Simulation summary

r2SCAN+rVV10 run on amorphous Al2O3 with 7.2 OH per nm², carrying the product of Mo(MeCp)(CO)2(NO) → Mo(MeCp)(CO)(NO)* + CO, H2 adsorbed, 1.11 nm² cell (remark: one patch of a glass that a learned potential made; the slab has a lower form) finished: difference in cell dipole moment, after minus before adsorption (positive if its positive end points outward) = 0.01 e Å, ZPE correction to the adsorption energy = 0.06 eV
r2SCAN+rVV10 run on clean TiN(100) surface, H2 adsorbed on a full inhibitor layer of pivalic acid (bound by tBuCOOH → C5H9O2* + ½ H2; 3.9 per nm²), 1.78 nm² cell (remark: the reference surface relaxed to a lower form) finished: difference in cell dipole moment, after minus before adsorption (positive if its positive end points outward) = 0.02 e Å, work function change ΔΦ on adsorption = -0.03 eV, ZPE correction to the adsorption energy = 0.12 eV, entropy change on adsorption (harmonic approximation, 250 °C, 1 bar) = -98 J/(mol K)
r2SCAN+rVV10 run on β-Si3N4(0001) with 6.0 OH and 6.0 NH per nm², carrying the product of O-H* + Ru(dmpd)2 → O-Ru(dmpd)* + Hdmpd, H2 adsorbed, 1.50 nm² cell (remark: the precursor's own reaction is doubtful; the slab has a lower form) finished: difference in cell dipole moment, after minus before adsorption (positive if its positive end points outward) = 0.29 e Å, ZPE correction to the adsorption energy = 0.17 eV, entropy change on adsorption (harmonic approximation, 250 °C, 1 bar) = -127 J/(mol K)
r2SCAN+rVV10 run on bare W(110), (tert-butyl)(dimethylamino)dimethylsilane adsorbed, 1.13 nm² cell finished: difference in cell dipole moment, after minus before adsorption (positive if its positive end points outward) = 0.98 e Å, work function change ΔΦ on adsorption = -1.56 eV, ZPE correction to the adsorption energy = 0.00 eV, entropy change on adsorption (harmonic approximation, 250 °C, 1 bar) = -229 J/(mol K)